formula  symmetry  case  method  E_f [eV atom⁻¹]  measured
cubic La3Tl  Pm-3m, no. 221  -  DFT-PBE  -0.2  -
cubic PbTiO3  Pm-3m  started as Pm-3m  MS2  -2.5  PbTiO3 (macedonite, P4mm): formation enthalpy -1198.7 kJ/mol (298.15 K)
trigonal ordered In0.5Ga0.5As0.75P0.25  P3m1, no. 156  -  PET-OMat-S (machine-learned potential)  -0.3  -
orthorhombic PbSrTi2O6  Amm2, no. 38  -  DFT-PBE  -2.7  -